DFT results

Cu₅Sb (space group C2/m, #12)
functional: DFT (PBEsol)
mean distance from the Sb site to its 12 nearest neighbours: 2.671 Å

AgIn₂Sb (space group Cm, #8)
functional: DFT (PBEsol)
mean distance from the Sb site to its 12 nearest neighbours: 3.343 Å